Calculated properties

CeO2 [Fm-3m], fluorite-type structure, in tension along [100], other stresses relaxed by r2SCAN (remark: run without spin, though a magnetic state lies lower at the highest stress; past the first instability in r2SCAN) → distance between the O-O neighbours that the load stretches most (at 7.5% tensile strain) 2.924 Å, distance between the O-O neighbours that the load stretches most (at 10% tensile strain) 2.992 Å, distance between the O-O neighbours that the load stretches most (at 12.5% tensile strain) 3.060 Å, distance between the O-O neighbours that the load stretches most (at 15% tensile strain) 3.128 Å, distance between the O-O neighbours that the load stretches most (at 17.5% tensile strain) 3.196 Å, distance between the O-O neighbours that the load stretches most (at 20% tensile strain) 3.264 Å